Computed values

amorphous InGaZnO4 surface model (OH coverage = 6.9 nm⁻²), band of the bend of OH bonded to two Zn (mixed with the bend of OH bonded to Ga and In; the lower in wavenumber of 2 such; one mode per cell) at the reacting site after the step O-H* + O-WF5* → (O)2WF4* + HF (earlier: WF6 binds at O-H and loses F as HF), 1.2 nm² surface cell by r²SCAN+rVV10 (remark: one small patch, and a learned potential made the glass; the product may have lower forms) => assigned motion's contribution to the vibrational band 71 %